- bare Pt(111), ordered monolayer of C6H6O (R-OH → RO* + ½ H2, R = phenyl), 5 molecules per nm², 2 per cell: BEEF-vdW on rev-vdW-DF2 geometries (remark: this kind of calculation missed its lab check; such changes were mostly too negative) change in work function on coating -1.52 eV
- bare ZnO(10-10) in the wurtzite structure, ordered monolayer of the sulfonic acid C10H5F17O3S (R-SO3H → RSO3* + H*, R = 1H,1H,2H,2H-perfluorodecyl, H* on a surface anion), packing density 1.99 molecules/nm², 1 per supercell: BEEF-vdW on rev-vdW-DF2 geometries (remark: this kind of calculation missed its lab check; such changes were mostly too negative) change in work function on coating (the step in the vacuum level, with no band bending) 0.88 eV
- clean RuAl(110) surface, ordered monolayer of the carboxylic acid C7HF5O2 (R-COOH → RCOO* + ½ H2, R = pentafluorophenyl), packing density 3.19 molecules/nm², 2 per supercell: rev-vdW-DF2 (remark: this kind of calculation missed its lab check; r2SCAN+rVV10's magnetism here may be an artefact; such changes were mostly too negative) change in work function on coating 0.24 eV
- bare monoclinic ZrO2(001), ordered monolayer of the carboxylic acid C5H10O2 (R-COOH → RCOO* + H*, R = butyl, H* on a surface anion), 2.48 molecules per nm², 2 per cell: r2SCAN+rVV10 on rev-vdW-DF2 geometries (remark: this kind of calculation missed its lab check; such changes were mostly too negative; the surface may rebuild to a lower form; includes a rearrangement of the surface) change in work function on coating (the step in the vacuum level, with no band bending) -1.49 eV